Calculated properties

## clean Pt(111) compared with amorphous SiO2 with an OH density of 4.1 nm⁻², initial uptake of MoOCl4 with no inhibitor, precursor pressure at the surface 10 Pa
transition-state theory on rev-vdW-DF2//r2SCAN+rVV10 (no better than guessing on published processes) results
remark: this method missed its lab check on sticking probabilities; first steps on ideal surfaces, not a film's selectivity; one patch of a glass that a learned potential made; the limits are for a further step that takes 1 s or no time; the slab has a lower form; this approach missed its lab check on selectivity; uptake on Pt(111) may be too high
log10 uptake-rate ratio, Pt(111) over SiO2, at 400 °C (lower bound): 0.7
log10 uptake-rate ratio, Pt(111) over SiO2, at 550 °C (lower bound): -1.6
upper limit of the log10 uptake-rate ratio Pt(111)/SiO2 at 400 °C: 2.9
upper limit of the log10 uptake-rate ratio Pt(111)/SiO2 at 550 °C: 3.2